Computed values

Formula & Case & Functional & Remark & Energy relative to the bulk rutile (P42/mnm) phase and free NH3 at 0 K [meV per cation] \\
\hline
free-standing TiO₂ in the rutile structure (P42/mnm, (001) slab, thickness = 10 cation layers) & 2 by 2 cell, each surface having taken up 2 NH₃ for every 84 Å² & r²SCAN+rVV10 & not checked against measurements; these methods wrongly put other TiO2 phases below rutile & 306.5 \\